According to r²SCAN, Mg on In's site in bixbyite In2O3 (Ia-3) (on the In site with 6 O neighbours at a mean 2.19 Å, net spin 1 μB at charge 0 and 0 μB at charge -1, in a metastable form at charge -1) (remark: the same atoms are lower as another defect; the host also self-traps holes; such energies were too low in their lab check) has a vertical optical ionization energy, hole to the valence band, initial charge state 0 of 1.15 eV.
According to r2SCAN+rVV10, the reaction N2H4(g) + H* → N2H3* + H2(g) (exchange with a surface group; the molecule's H atom bonds to the surface group's H atom, and the rest of the molecule stays on the surface) at a surface Al atom on H-covered AlN(0001) (H on three top atoms in four, 1.00 nm² cell) (remark: other bonds change too) has a reaction-induced change in the cell's outward surface dipole, with any gaseous byproduct removed, relative to the surface before the step of 0.80 e Å.
According to r2SCAN ΔSCF on r2SCAN+rVV10 geometries, a Cl atom (bonded to Mo; one of 3 alike) of intact adsorbed MoCl5 on α-cristobalite SiO2(101) with 2.4 OSiMe3 and 2.4 OH per nm² (coverage 0.61 per nm²) (remark: not checked against measurements; one of several forms of this termination) has an initial-state component of the Cl 2p3/2 binding energy shift with respect to Cl bound to H in gaseous HCl of -0.04 eV.
According to rev-vdW-DF2//r2SCAN+rVV10, the etch step *PdCl + *Cl → PdCl2(g) (the Pd is an adatom, and takes Cl from the terrace) on Pd(111) with 3.8 Cl per nm² on its terrace (1.05 nm² cell) (remark: not checked against measurements; its electronic state is in doubt; the open-shell product is less sure) has a net reaction energy after product desorption of 3.12 eV, a ΔE_des of the gaseous product of 3.52 eV and an E_des (from the most stable adsorbed form found) of 3.66 eV.
According to ωB97X-D3(BJ), the reactant complex of the gas-phase abstraction Ni(acac)2 + NH2 → Ni(CH3C(O)CHC(CH2)O)(acac) + NH3 (quartet; acac: acetylacetonate) has a Ni–N distance for the extra bond between the two reactants of 1.91 Å, a bond order (Mayer) of the additional Ni···N bonding interaction between the reactants of 0.70, a sum of Hirshfeld charges on the atoms of the first reactant of -0.18 e and a fragment spin population of reactant 1 of 2.12.
At the r²SCAN level, Sc substituting for Ga in CuAu-I ordered In₀.₅Ga₀.₅As (alternating In and Ga (001) planes (real alloy largely random), charge state 0) (remark: such values missed their lab check, which had only other elements; one k-point can split like atoms by about 0.3 eV) shows an In 3d ΔBE (initial state, defective minus perfect crystal, 8-atom average at 4.2 Å from the defect center) of 0.02 eV and a Ga 2p ΔBE (initial state, defective minus perfect crystal, 4-atom average at 4.2 Å from the defect center) of -0.05 eV.
At the HSE level, Ti on Hf's site next to interstitial Li in monoclinic HfO2 (P21/c) (charge 0, spin 1/2, about C1 symmetry, nucleus: Ti with 7 O at 2.02 to 2.41 Å and 1 Li at 2.31 Å, part of the defect and with the most spin) (remark: transition-metal guests' couplings missed their lab check; much of the isotropic part may be the PAW potential's error; the orbital term is left out, and may be large) shows an isotropic part of the ⁴⁷Ti hyperfine tensor of 42.3 MHz.
At the r²SCAN level, an O-vacancy defect close to the Al₂O₃-on-InAs(001) interface (InAs termination: In) (0.2 Å into the InAs from interface 2, the lower cation-terminated (001) face of InAs against Al2O3, at a site bonded to 1 Al + 2 In, Fermi level at the VBM of InAs, against O2 molecules) (remark: one site in one model; not checked against measurements) shows a formation energy (q = 0) of 3.18 eV.
According to PBEsol on HSE06 geometries, a defect pair of Ca substituting for Al and a H interstitial in alpha-Al₂O₃ (charge state +2, total spin 1, approximate point group C1) has a total net spin on aluminum atoms of -0.01 electrons, a total net spin on calcium atoms of 0.03 electrons, a total net spin on hydrogen atoms of 0.00 electrons and a total net spin on oxygen atoms of 1.98 electrons.
According to r2SCAN with HSE06 band edges, As substituting for Ta in Aurivillius-phase SrBi₂Ta₂O₉ (Cmc2₁) (best-case growth conditions for incorporation, μ_As = -0.15 eV and μ_Ta = -5.87 eV with the elemental standard states as zero) (remark: not checked against measurements) has a formation energy in the 0 charge state with the Fermi level at the valence band maximum of 1.28 eV, a formation energy in the -1 charge state with the Fermi level at the valence band maximum of 4.91 eV, a formation energy in the -2 charge state with the Fermi level at the valence band maximum of 7.53 eV and a formation energy (EF = Eg/2) of 1.28 eV.
According to r²SCAN, a Ga atom (bonded to 5 O; 3.87 Å from the defect) at an O vacancy holding one H (charge -1; as H on metal; the missing O was bonded to 2 Ga and 1 Zn; nearest metals Ga at 1.6 Å, Zn at 1.8 Å, Ga at 3.1 Å, Zn at 3.4 Å and Ga at 3.5 Å) in gallium zinc oxide (amorphous, 2 Ga per 1 Zn) (remark: such values missed their lab check; a learned potential made the glass; metals trap two of the electrons) has a NQCC C_Q for Ga-71 of -13.2 MHz and a ηQ of 0.30.
According to RPBE on r2SCAN geometries, amorphous Cu₅₀Zr₅₀ with one Cu atom replaced by Li (site average) (remark: not checked against measurements; a learned potential made the glass) has a substitutional formation energy referenced to bulk Li and bulk Cu of 0.96 eV.
At the r²SCAN level, a Ga atom (with a share of the trapped electrons; neighbours O at 1.89, 1.91 and 2.00 Å; nearest metal Ga at 2.46 Å; 2.48 Å from the defect) at interstitial H (charge -1; as a hydroxyl; nearest metals Ga at 2.5 Å, Ga at 2.6 Å, Ga at 3.1 Å, Ga at 3.1 Å and Ga at 3.2 Å) in amorphous Ga2O3 (remark: a learned potential made the glass; metals trap two of the electrons; includes a lasting rearrangement of the glass) shows a s-electron gain inside the atomic sphere vs. the same atom with no defect of 0.08.
At the RPBE level, diffusion of Zr along the Ir(111)–α-quartz SiO₂(0001) coincidence boundary, SiO₂ being O-terminated (13:4 coincidence cell, rotation angle 13.9°, SiO₂ strained by -0.4% and -0.4%) (remark: the same calculation in r2SCAN missed its lab check; an idealized interface; metastable, as the host can rebuild around the defect; the defect probably lies lower away from the interface; may depend on the cell's width) shows an Ea along [1̄01], with any defect formation energy included of 2.28 eV, an Ea along [12̄1], with any defect formation energy included of 2.28 eV, a minimum activation energy over directions, referenced to bulk diffusion of -1.58 eV and an activation energy in the easiest direction minus the bulk value, plus the segregation energy of -4.97 eV.
At the HSE06-D3(BJ)//r2SCAN+rVV10 level, the reaction O-H* + MgCp2 → O-Mg(C5H5)* + CpH (first ligand exchange) on hydroxylated anatase-phase TiO₂ (001), terminal OH site density 4.7 per nm² (surface cell area 1.28 nm²) (remark: r2SCAN+rVV10 missed its lab check on barriers; a structure isn't fully relaxed; charge probably enters the slab's conduction band, so it's sensitive to the k-mesh and method) shows an activation barrier from the adsorbed state of 0.45 eV.
At the r²SCAN level, Ge at the [0001] Σ13 (314̄0) symmetric tilt grain boundary in hcp Ru (one impurity atom per 0.83 nm²) (remark: this method missed its lab check) shows a solute segregation energy to the lowest-energy site from a substitutional site in bulk Ru (negative if bound) of -1.30 eV.
At the LAK ΔSCF on r2SCAN geometries level, a Ga atom (with a share of the trapped electrons; neighbours O at 1.91, 1.93 and 1.98 Å; nearest metal Ga at 2.45 Å; 2.26 Å from the defect) at an O vacancy holding one H (charge -1; as H on metal; the missing O was bonded to 2 In and 2 Ga; nearest metals Ga at 2.3 Å, In at 2.3 Å, Ga at 2.5 Å, In at 2.7 Å and Ga at 2.8 Å) in amorphous In-Ga oxide (In:Ga = 1:1) (remark: not checked against measurements; a learned potential made the glass; it may ionize in a larger cell; metals trap two of the electrons, and in HSE06 such forms are almost never as stable as charge +1; without the cell's charged background, about 0.2 eV higher per unit of positive charge) shows an EB(Ga 2p) − ⟨EB(Ga 2p, defect-free film)⟩ of -1.03 eV.
At the HSE level, C on Si's site with added H near the interface of nitrided SiO2 on the polar faces of 4H-SiC (3.2 Å into 4H-SiC from interface 1, Si face (0001) of 4H-SiC against nitrided SiO₂) (remark: one site in one model; the passivant doesn't stay bonded at the defect; not checked against measurements) shows a binding energy of H (positive for bound) referenced to the H interstitial 4.9 Å deep in 4H-SiC, EF at the valence-band maximum of 4H-SiC of 2.17 eV and a H trapping energy relative to the H interstitial 4.9 Å into 4H-SiC (positive = bound), EF at the gap center of 4H-SiC of 2.68 eV.
According to HSE, Al substituting for Y in C-type Y₂O₃ (charge +1, spin 1/2, on the Y site with 6 O at a mean 2.28 Å, about C1 symmetry, nucleus: Al with 4 O at 1.82 to 1.88 Å, part of the defect, 2.89 Å from the atom with the most spin) has a quadrupole coupling constant CQ(²⁷Al) of 3.60 MHz, a quadrupolar asymmetry parameter ηQ of 0.66, an atomic spin population (Voronoi partitioning) of -0.006 electrons, a Ns↑ − Ns↓ in the atom's PAW sphere of -0.001 electrons, a spin-up minus spin-down p occupation in the atom's PAW sphere of -0.002 electrons and an atomic d spin population ρd (PAW sphere) of -0.001 electrons.
At the optB88-vdW//rev-vdW-DF2 level, the reaction Hf(CH3NCH2)(N(CH3)2)2(Cp)* → Hf(N(CH3)2)2(Cp)* + CH3NCH2* on Hf/N-terminated HfN(100) (remark: the same calculation in rev-vdW-DF2 missed its lab check; only an estimate, as no saddle converged) shows a transition-state energy relative to the adsorbed reactant of 0.89 eV.
At the r²SCAN level, a Ga atom (bonded to 5 O; 2.97 Å from the defect) at an O vacancy with one H 6.0 Å away (charge -1; as H on metal; the missing O was bonded to 1 In and 2 Ga; the metals nearest to the vacant site are In at 2.0 Å, Zn at 2.3 Å, Ga at 2.5 Å, Ga at 3.0 Å and In at 3.1 Å) in amorphous InGaZnO_x (In/Ga/Zn molar ratio 2/3/1) (remark: not checked against measurements; a learned potential made the glass; it may ionize in a larger cell; metals trap two of the electrons, and in HSE06 such forms are almost never as stable as charge +1; without the cell's charged background, about 0.2 eV higher per unit of positive charge; with the core hole its sign may differ) shows an initial-state Ga 1s core-level binding energy shift relative to the Ga average in the defect-free film of -0.13 eV and a change in the atom's initial-state Ga 1s binding energy on introducing the defect of -0.07 eV.
At the DD-r2SCAN level, Ni substituting for Hf in tetragonal HfSiO₄ (I4₁/amd) (lowest-energy structure taken separately for each charge) (remark: not checked against measurements) shows a (1-/0) defect level above the top of the valence band of 1.72 eV, a rate of change with pressure of ET − EV for the (0/-1) level of -31 meV/GPa and a d(EC − ET)/dp, 0/-1 level of 55 meV/GPa.
According to rev-vdW-DF2 on r2SCAN+rVV10 geometries, the reaction Si-O + NH3 → Si-NH2 + H-O of one molecule with one Si-O bond in amorphous-phase Zn₂SiO₄ (single typical site, bond length 1.64 Å, target Si coordination: 4 O, leaving O coordination: 1 Si and 2 Zn, angles to the bond at O: 121°, 125°) (remark: barely checked against measurements; a learned potential made the glass; other bonds change too; probably about 0.2 eV too low, to judge by coupled cluster on molecules; the search is unsure in glasses with a metal; the highest of 2 saddles; a higher saddle may lie on the way) has a saddle-point energy (isolated molecule + pristine glass taken as zero) of 2.46 eV.
According to r²SCAN, an O atom (bonded to 1 In and 2 Ga; 3.55 Å from the defect) at interstitial H (charge +1; as a hydroxyl; nearest metals Ga at 2.2 Å, Ga at 2.4 Å, Zn at 2.5 Å, In at 3.0 Å and In at 3.0 Å) in amorphous In-Ga-Zn oxide (In:Ga:Zn = 3:2:1) (remark: such values missed their lab check; a learned potential made the glass) has a ¹⁷O quadrupole coupling C_Q (eQV_zz/h) of 5.89 MHz and a ηQ of 0.21.
At the HSE06 on r2SCAN geometries level, an O atom (bonded to 2 In and 1 Ga; 2.43 Å from the defect) at an O vacancy holding one H (charge -1; as H on metal; the missing O was bonded to 2 In and 1 Ga; nearest metals In at 1.9 Å, In at 1.9 Å, Ga at 1.9 Å, In at 3.3 Å and Ga at 3.5 Å) in indium gallium oxide (amorphous, 1 In per 2 Ga) (remark: such values missed their lab check; a learned potential made the glass; metals trap two of the electrons, and in HSE06 such forms are almost never as stable as charge +1) shows a ¹⁷O quadrupole coupling C_Q (eQV_zz/h) of 4.36 MHz.
At the ωB97M-V/SMD//B3LYP-D4 with 12 explicit outer waters level, [Cu(C₁₀H₈N₂)(H₂O)₂]⁺(aq) (tetrahedral, singlet, ligand bound by 2 ring N; ligand, in any protonation state: 2,2′-bipyridine) shows a sum of IAO charges on the outer-shell water molecules of 0.17 e.
At the GGA-PBEsol level, step B, running along a close-packed row and exposing a triangular microfacet, on the titanium-terminated (111) surface of cubic TiN (Fm3̄m) (unreconstructed single-layer step, vicinal (221) surface, terrace width 8.6 Å, second most stable edge termination in PBEsol at mid-range chemical potentials, lowest-coordinated atom Ti (CN 2), deficit of 0.33 N atoms per period relative to bulk and terraces, for the Ti atom with CN 4 (cutoff 2.53 Å)) shows an atomic shift from the bulk-truncated position perpendicular to the vicinal plane (positive toward the vacuum) of -0.14 Å, an average change from bulk in the lengths of bonds to neighboring atoms of -2.1 % and an εd − EF (occupied states only) of -2.87 eV.
According to r2SCAN on r2SCAN+rVV10 geometries, a C atom (bonded to O and Co; one of 6 alike) of gaseous dicobalt octacarbonyl (Co2(CO)8) (isolated molecule) has a net Bader charge of the carbon atom in the ground state of 1.01 e, a final-state partial charge on C from Bader analysis, including the charge of the core hole of 0.47 e and an initial-state ΔBE(C 1s) range across like atoms (max − min) of 0.22 eV.
According to LAK on r2SCAN geometries, carbon-doped GaAlAs₂ (P-4m2) containing 6.8×10²⁰ cm⁻³ of substitutional C_As (3.12% of that sublattice) (non-SOC calculation, ordered alloy host at its undoped r2SCAN lattice constants, periodic neutral impurity array) (remark: not checked against measurements) has an rms hole–defect scattering matrix element of the dopant multiplied by supercell volume Ω, for q = 0.55 Å⁻¹ at 0.21 eV from the valence band maximum of 54 eV Å³.
At the r2SCAN+rVV10 level, the reaction Sn (adatom) + Al (top layer) → Sn (top layer) + Al (adatom) (incorporation of an adatom) on clean AlAs(110) slab (1.36 nm² surface cell) (remark: its k-points omit Γ, so the gap may be too wide) shows a calculated gap of the thin slab with its surface states (with Sn as an adatom) of 1.26 eV and a calculated gap of the thin slab with its surface states (with Sn in the top layer, and the Al atom that it displaced as an adatom nearby) of 1.71 eV.
At the r2SCAN+rVV10 level, Cl_Se + Cl_Se (top–bottom nearest neighbors) in WSe₂ (2H, free-standing monolayer) (remark: not checked against measurements) shows a binding energy of the complex (neutral pair from neutral constituents, > 0 is attractive) of 0.61 eV.
At the PBEsol on r2SCAN geometries level, vacancy-mediated migration of La in trigonal Ta₂N (P3̄1m) (Ta-substitutional, in a pair with V_Ta, rich limits at Δμi = 0 or zero vacancy formation energy, whichever is reached first, without other compounds) (remark: the same calculation in r2SCAN missed its lab check; diffusion in real samples may be far faster) shows an activation energy of diffusion with equilibrium vacancies, Ta-rich of 6.10 eV and an activation energy of diffusion with equilibrium vacancies, N-rich of 4.52 eV.